Compound; Symmetry; Case; Functional; Work function [eV]
Nb3Ga2(211); P4/mbm; a half layer of Nb termination above Nb and 2 Ga; r²SCAN; 4.35
Ni2SbTe2; P63/mmc; (0001) surface, ending in Te over Ni; r²SCAN+rVV10; 4.87
TiAsSe(010); Immm; a half layer of As termination above TiSe; r²SCAN; 5.11
Hf2PtAl3; R-3m; (01-12) surface, ending in 2 Al over Hf; r²SCAN; 4.45
Fe7Pt(211); Im-3m; a half layer of Fe termination above Fe3Pt; r²SCAN; 4.37
IrAu4Zn5(101); P4/mmm; AuZn termination above AuZn and IrZn; r²SCAN; 4.34
Sr3Au4Sn4(010); Immm; Sr3Au4Sn4 termination above Sr3Au4Sn4; r²SCAN; 3.67
Hf3ZrGa2(010); Fmm2; Hf termination above 2 Ga; r²SCAN; 3.47
SmRu2B2(001); Fddd; Ru termination above SmB2; r²SCAN; 3.50
ScTi2Ga4(100); I4/mmm; 2 Ga termination above ScTi2; r²SCAN; 4.60
ScV2Ga4(101); I4/mmm; 2 Ga termination above V; r²SCAN; 4.63
Mn2Ge(10-10); P-62m; Mn termination above Ge, Mn and Mn2Ge; r²SCAN; 4.17
La3Ni2P2N3(101); I4/mmm; a half layer of La termination above N and La; r²SCAN; 1.97
Pd2Te3(10-10); P-3m1; 3 Te termination above 4 Pd; r²SCAN+rVV10; 4.91
Cr3Si-type Nb3Si(110); -; Nb termination above Nb and Nb; r²SCAN; 3.64
Zr6ON(0001); R32; O termination above 3 Zr and O; r²SCAN; 3.92